Simulation summary

- tetragonal PbCuSeF (P4/nmm): PBEsol m_e* 0.28 m_0
- orthorhombic AgLiIn2Te4 (Aem2): r²SCAN m_e* 0.12 m_0
- tetragonal GdCdAsO (P4/nmm): PBEsol (remark: doubtful) m_e* 2.39 m_0
- C6Al2Cl10N2S4 (P-1), at 6 GPa: r2SCAN+D3(BJ) (remark: doubtful: the cell isn't fully relaxed) m_e* 1.46 m_0
- monoclinic C2I4O2Pt2 (C2/c), (010)-plane biaxial strain: +1.6%: rev-vdW-DF2 (remark: doubtful) m_e* 2.24 m_0
- rhombohedral Bi3InS2Te4 (R3m): r2SCAN+D3(BJ) m_e* 0.23 m_0
- orthorhombic CaB4O7 (Cmcm), (001)-plane biaxial strain: +1.2%: PBEsol m_e* 0.71 m_0
- orthorhombic Br3F (Cmc2_1), at 6 GPa: HSE06+D3 m_e* 0.43 m_0
- triclinic C12H4N2Se2 (P-1): r2SCAN+D3(BJ) m_e* 1.77 m_0
- montroydite (HgO), uniaxial strain ε = -2.4% along [010]: LDA m_e* 1.12 m_0
- tetragonal GaBN2 (P-4m2), uniaxial strain ε = -1% along [110]: r²SCAN (remark: doubtful: the result may have an error that comes from the set-up or the analysis) m_e* 0.46 m_0
- rhombohedral Be2Zn3Te5 (R3m): r2SCAN+D4 m_e* 0.41 m_0
- trigonal MgCdS2 (P3m1), ε_biax = +2% in the (10-10) plane, all other strains zero: HSE06 m_e* 0.22 m_0
- cubic CsNa2Bi (Fm-3m), lattice fixed to that of CsNa2Sb: LDA m_e* 0.03 m_0
- MgLi4P2 (P42/mnm): PBEsol m_e* 0.54 m_0
- monoclinic C16H6F4N2O2 (P2_1/c): LDA m_e* 3.86 m_0